gallium monoarsenide (GaAs), hafnium at the gallium position, charge +1, no free-carrier scattering, 1e20 defects/cm³, 300 K, relaxation-time approximation | PBEsol (partly with r2SCAN force constants) + T-matrix and Boltzmann transport (remark: the same calculation in r2SCAN missed its lab check on dopants that give free carriers; the defect's scattering is probably a little low; from a small supercell, whose images affect the defect strongly) | phonon frequency (below which 50% of the heat is carried): 1.3 THz | phonon mean free path (below which 50% of the heat is carried): 110 nm
diamond (carbon), substitutional lithium dopant, charge +1, 2 unpaired electrons, Li relaxed off the site, no free-carrier scattering, 1e20 defects/cm³, 300 K, relaxation-time approximation | HSE06 (partly with r2SCAN force constants) + T-matrix and Boltzmann transport (remark: the same calculation in r2SCAN missed its lab check on dopants that give free carriers; leaves out scattering by the defect's spin or reorientation; from a small supercell, whose images affect the defect strongly; rough, as a distortion around the defect is nearly unstable) | phonon frequency (below which 50% of the heat is carried): 5.3 THz | phonon mean free path (below which 50% of the heat is carried): 2000 nm
4H-carborundum (P63mc), erbium at the carbon position, 4H polytype, quasi-cubic (k) C site, charge +3, Er relaxed off the site, like an interstitial beside a vacancy, no free-carrier scattering, 1e20 defects/cm³, 300 K, relaxation-time approximation | r2SCAN + T-matrix and Boltzmann transport (remark: this method missed its lab check on dopants that give free carriers; the defect's scattering is probably a little low) | phonon frequency (below which 50% of the heat is carried): 2.1 THz | phonon mean free path (below which 50% of the heat is carried): 780 nm
elemental silicon (Si), arsenic in an interstitial position, charge +1, no free-carrier scattering, 1e20 defects/cm³, 300 K, relaxation-time approximation | PBEsol (partly with r2SCAN force constants) + T-matrix and Boltzmann transport (remark: the same calculation in r2SCAN missed its lab check on dopants that give free carriers; from a small supercell, whose images affect the defect strongly) | phonon frequency (below which 50% of the heat is carried): 1.2 THz | phonon mean free path (below which 50% of the heat is carried): 1700 nm
α-aluminum(III) oxide, iron at the aluminum position, neutral, 5 unpaired electrons, 1e20 defects/cm³, 300 K, relaxation-time approximation | PBEsol (partly with r2SCAN force constants) + T-matrix and Boltzmann transport (remark: the same calculation in r2SCAN missed its lab check; leaves out scattering by the defect's spin or reorientation) | phonon frequency (below which 50% of the heat is carried): 4.3 THz | phonon mean free path (below which 50% of the heat is carried): 49 nm
zincblende aluminum monophosphide (F-43m), silicon in an interstitial position, charge +2, no free-carrier scattering, 1e20 defects/cm³, 300 K, relaxation-time approximation | r2SCAN + T-matrix and Boltzmann transport (remark: this method missed its lab check on dopants that give free carriers; the defect's scattering is probably a little low; rough, as an atom is too loosely held to be harmonic) | phonon frequency (below which 50% of the heat is carried): 3.4 THz | phonon mean free path (below which 50% of the heat is carried): 75 nm
diamond-cubic Ge (Fd-3m), Br on Ge's site, charge +1, no free-carrier scattering, 1e20 defects/cm³, 300 K, relaxation-time approximation | HSE06 (partly with r2SCAN force constants) + T-matrix and Boltzmann transport (remark: the same calculation in r2SCAN missed its lab check on dopants that give free carriers; rough, as its electronic state depends on the k-points; rough, as an atom is too loosely held to be harmonic) | phonon frequency (below which 50% of the heat is carried): 0.86 THz | phonon mean free path (below which 50% of the heat is carried): 950 nm
aluminium nitride (AlN), hafnium at the aluminum position, charge +1, no free-carrier scattering, 1e20 defects/cm³, 300 K, relaxation-time approximation | r2SCAN + T-matrix and Boltzmann transport (remark: this method missed its lab check on dopants that give free carriers; the defect's scattering is probably a little low) | phonon frequency (below which 50% of the heat is carried): 7.2 THz | phonon mean free path (below which 50% of the heat is carried): 46 nm